Simulation summary

Zn4MgO5 in I-4m2 by GGA-PBEsol => lattice constant a 3.235 Å, lattice parameter c 22.64 Å
BiSb3Se3Te3 in P1, Pb atom occupying a Sb lattice site (next to 2 Se and 4 Te), 1 in 9 by PBE+D3(BJ) => lattice constant a 4.201 Å, cell length b 7.203 Å, lattice parameter c 10.06 Å, avg. dopant–NN distance (6 neighbors) 3.138 Å, relative change in mean atomic volume -0.341 %